atomic O adlayer on Rh(100), slab area 1.16 × 10⁻¹⁴ cm² per cell by rev-vdW-DF2 (remark: the surface itself rearranges; may be far too high, as forms that rebuild the surface were set aside) -> work function (13.8 per nm²) 6.52 eV, mean Bader charge per adsorbate (13.8 per nm²) -0.71 e, work function (16.3 per nm²) 7.17 eV, mean Bader charge per adsorbate (16.3 per nm²) -0.67 e, work function (17.2 per nm²) 7.08 eV, mean Bader charge per adsorbate (17.2 per nm²) -0.66 e